{"formula": "tetragonal LiGdSiS4", "sg": "I-4", "xc": "r2SCAN", "calculated energy gap [eV]": 1.56}
{"formula": "orthorhombic Mn5Cu8Sb", "sg": "Cmmm", "xc": "r2SCAN+rVV10", "calculated energy gap [eV]": 0.00}
{"formula": "triclinic Al3BO6", "sg": "P-1", "xc": "HSE06", "calculated energy gap [eV]": 7.82}
{"formula": "monoclinic Ag3Al2Te4I", "sg": "Cm", "xc": "r2SCANh", "calculated energy gap [eV]": 1.19}